First-principles data

Crystal & Symmetry & Case & Theory & Remark & Result \\
\hline
bare m-HfO$_2$($\bar{1}$11) surface & - & F atom (bonded to Si, and to Hf of the surface; F-Si 1.68 Å, F-surface Hf 2.32 Å) of intact adsorbed SiF4, surface coverage 0.76 nm⁻² & r2SCAN ΔSCF on r2SCAN+rVV10 geometries & not checked against measurements; at best metastable, as a reacted form is lower & E$_B$(F 1s) − E$_B$(F 1s, F bonded to Si in SiF$_4$ gas) -2.49 eV; F 1s CLS in the initial-state approximation, relative to F bonded to Si in isolated SiF$_4$ molecules -0.39 eV; screening contribution to the F 1s binding energy shift with respect to F bound to Si in gaseous SiF$_4$ -2.10 eV \\
α-SnO & P4/nmm & F on O's site next to interstitial H, charge 0, atom: F with 2 Sn at 2.15 Å and 2 O at 2.78 Å, part of the defect & PBEsol ΔSCF on r2SCAN geometries & such values missed their lab check, which had only other elements & F 1s core-level shift with respect to F_O in the +1 charge state -0.84 eV \\
(OH + H)/GaAs(110) (one Ga-OH bond per top Ga, one As-H bond per top As) & - & F atom (in F5W; bonded to W; F-W 1.87 Å) of the adsorbed product of the step O-H* + WF6 → O-WF5* + HF, surface coverage 0.74 nm⁻² & HSE06 ΔSCF on r2SCAN+rVV10 geometries & not checked against measurements; the surface is metastable, as it has a lower form; the product may have lower forms; less sure, as electrons probably drifted into a level that the hole pulls down & E$_B$(F 1s) − E$_B$(F 1s, F bonded to W in WF$_6$ gas) -3.65 eV \\
hydroxylated (001) face of anatase-phase TiO$_2$ bearing 4.7 terminal OH groups per square nanometer & - & F atom (bonded to Ti of the surface) of intact adsorbed ClF3, surface coverage 0.78 nm⁻² & r2SCAN ΔSCF on r2SCAN+rVV10 geometries & not checked against measurements; the real surface's full reconstruction is left out; partly dissociated, with a bond stretched by over 18% & core-level F 1s binding-energy shift relative to F bonded to Cl in gaseous ClF$_3$, a mean over 3 such atoms -3.37 eV; F 1s initial-state CLS relative to the F bonded to Cl in the free ClF$_3$ molecule, mean of 3 such atoms -1.16 eV; ΔBE_final(F 1s) vs. F bonded to Cl in gas-phase ClF$_3$, averaged over 3 atoms of this kind -2.21 eV \\
hydroxylated monoclinic ZrO2(-111), with 4.5 bridging OH per nm² & - & F atom (bonded to Hf; one of 2 alike) of intact adsorbed HfF4, coverage 0.75 per nm² & HSE06 ΔSCF on r2SCAN+rVV10 geometries & not checked against measurements; a bond of the surface opens & E$_B$(F 1s) − E$_B$(F 1s, F bonded to Hf in HfF$_4$ gas) -3.07 eV \\
hydroxylated (111)-oriented slab of bixbyite Y$_2$O$_3$ with 3.1 bridged OH groups per nm² & - & F atom (in C5HF6O2; bonded to C; one of 6 alike) of reacted hexafluoroacetylacetone (enol) (split into C5HF6O2 (on Y) and H (on O)), surface coverage 0.52 nm⁻² & PBEsol ΔSCF on r2SCAN+rVV10 geometries & not checked against measurements; other products may be lower & core-level F 1s binding-energy shift relative to F bonded to C in gaseous Hhfac, a mean over 6 such atoms -1.59 eV \\
(OH + H)/Si(100)-(2×1) (one pair per dimer, all OH on one side of the row) & - & F atom (bonded to Si of the surface; one of 3 alike) of reacted ClF3 (split into Cl (on Si) and 3 × F (on Si)), surface coverage 0.85 nm⁻² & HSE06 ΔSCF on r2SCAN+rVV10 geometries & not checked against measurements; the surface is metastable, as it has a lower form; other products may be lower & core-level F 1s binding-energy shift relative to F bonded to Cl in gaseous ClF$_3$, a mean over 3 such atoms -3.56 eV \\
GaN(0001) surface with 3/4 of the topmost Ga atoms terminated by OH and the remaining 1/4 by H$_2$O & - & F atom (in F6Mo; bonded to Mo; accepting an H bond from O; one of 4 alike) of reacted MoF6 (turned into F6MoO (with O from the slab, on Ga)), surface coverage 0.95 nm⁻² & HSE06 ΔSCF on r2SCAN+rVV10 geometries & not checked against measurements; the slab has an unscreened polarization field; the surface is metastable, as it has a lower form; other products may be lower & E$_B$(F 1s) − E$_B$(F 1s, F bonded to Mo in MoF$_6$ gas) -3.33 eV \\
hafnon (HfSiO$_4$) & - & F$_{\mathrm{O}}$-Ti$_{\mathrm{Hf}}$ associate, charge +1, atom: F with 1 Si at 1.66 Å and 1 Hf at 2.22 Å, part of the defect & r2SCAN ΔSCF & such values missed their lab check, which had only other elements & F 1s core-level shift with respect to F_O in the +1 charge state -0.26 eV; initial-state contribution to the F 1s core-level shift relative to substitutional F on the O site in charge state +1 -0.32 eV; F 1s XPS shift due to final-state effects (referenced to fluorine substituting for oxygen in the +1 charge state) 0.06 eV \\
Ru(0001) slab with an ordered (2×2) overlayer of O adatoms in threefold hcp positions (¼ monolayer) & - & F atom (bonded to C; one of 6 alike) of intact adsorbed hexafluorobutadiene, surface coverage 0.99 nm⁻² & PBEsol ΔSCF on r2SCAN+rVV10 geometries & not checked against measurements; at best metastable, as a reacted form is lower; a bond of the surface opens & ΔE$_B$(F 1s) + Φ(adsorbate-free surface), relative to the average over 6 F bonded to C in gaseous C$_4$F$_6$ -3.72 eV \\
gaseous nitrogen trifluoride (NF3) & - & F atom (bonded to N; one of 3 alike), gas phase, single molecule & all-electron r2SCAN ΔSCF on r2SCAN+rVV10 geometries & - & E$_B$(F 1s) − E$_B$(F 1s, F bonded to H in HF gas) 0.48 eV \\
β-Si$_3$N$_4$(0001) termination carrying 6.0 OH + 6.0 NH per nm² & - & F atom (bonded to W; accepting 2 H bonds from O) of intact adsorbed WF6, surface coverage 0.67 nm⁻² & r2SCAN ΔSCF on r2SCAN+rVV10 geometries & not checked against measurements; the surface is metastable, as it has a lower form; a bond of the surface opens & E$_B$(F 1s) − E$_B$(F 1s, F bonded to W in WF$_6$ gas) -3.08 eV; F 1s CLS in the initial-state approximation, relative to F bonded to W in isolated WF$_6$ molecules -1.98 eV; screening contribution to the F 1s binding energy shift with respect to F bound to W in gaseous WF$_6$ -1.10 eV \\